Compound  Case  Method  Remark  ΔBE(O 1s) vs. O bonded to C in Ru(dmbd)(CO)3(g) (adsorbate-free surface work function added) [eV]  Initial-state part of the O 1s shift (relative to O bonded to C in gaseous Ru(dmbd)(CO)3, after adding the adsorbate-free surface's work function) [eV]  Final-state (screening) part of the O 1s shift (relative to O bonded to C in gaseous Ru(dmbd)(CO)3, after adding the adsorbate-free surface's work function) [eV]
Ru(0001) (clean surface)  O atom (in C8H10O2Ru; bonded to C, and to Ru of the surface; one of 2 alike) of the adsorbed product of the step Ru(dmbd)(CO)3 → Ru(dmbd)(CO)2* + CO* (dmbd = 2,3-dimethylbutadiene), coverage = 0.99/nm2  r2SCAN ΔSCF on r2SCAN+rVV10 geometries  not checked against measurements; the product may have lower forms  -3.43  -0.39  -3.04